DFT results

[HSE] PtGeO₄ (Fdd2), temperature: 300: lattice thermal conductivity along the most conductive direction at 300 K from the Boltzmann transport equation with HSE06 = 53.66 W/(m K), Tr(κL)/3 of the isotope-pure crystal at 300 K from the phonon Boltzmann equation with HSE06 = 38.77 W/(m K), fraction of the scattering of heat-carrying phonons arising from four-phonon (4ph) processes in an HSE06 Boltzmann transport calculation at 300 K = 5.3 %, κ-weighted median phonon MFP (HSE06, BTE, 300 K) = 91.5 nm, aa component of the lattice thermal conductivity tensor at 300 K (phonon Boltzmann equation, DFT-HSE06) = 29.80 W/(m K), phononic thermal conductivity κph parallel to the crystallographic b axis at 300 K from the BTE at the HSE06 level = 29.80 W/(m K)